According to ωB97M-V//ωB97X-D3(BJ), dissociative electron attachment to gas-phase SbFCl yielding SbCl⁻ + F (remark: not checked against measurements) has a thermodynamic energy threshold E_thr at 0 K of 2.80 eV.